| crystal | symmetry | theory | dNN(Cd–H) [angstrom] | dNN(Sr–H) [angstrom] | dNN(Cd–Sb) [angstrom] |
|---|---|---|---|---|---|
| SrCdSbH | P3m1 | DFT-r2SCAN | 1.88 | 2.71 | 2.80 |